The etch step *AlCl + *Cl → AlCl2(g) (the Al is an adatom, and takes Cl from the terrace) on Al(111) + 5.4 Cl nm⁻² (terrace) (A = 1.10 nm² per surface cell) was studied in r2SCAN+rVV10 (remark: the saddle may be that of another motion), where its aluminum-chlorine distance in the transition-state geometry, for the bond that forms equals 3.68 angstrom, its r‡(Al-Cl), shorter of two cleaved bonds equals 2.30 angstrom, its Al–Cl distance at the saddle point, longer of two bonds broken by the reaction equals 2.67 angstrom and its ν_imag of the transition state (lower bound) equals 30 cm⁻¹.

Within r2SCAN+rVV10, the etch step *Al + *OH + HCl(g) → *Al-Cl + H2O(g) (HCl turning OH into H2O) on a-Al2O3 with 7.2 OH/nm² (A = 1.11 nm² per surface cell) (remark: one patch of a glass that a learned potential made; the saddle covers only a later part of the step; the surface is metastable, as it has a lower form) is found to have an aluminum-chlorine distance in the transition-state geometry, for the bond that forms of 2.80 angstrom, an oxygen-hydrogen distance in the transition-state geometry, for the bond that forms of 1.04 angstrom, a Cl-H separation at the saddle point (bond broken in the reaction) of 1.87 angstrom, an O-Al separation at the saddle point (bond broken in the reaction) of 1.87 angstrom and a ν_imag of the transition state (lower bound) of 126 cm⁻¹.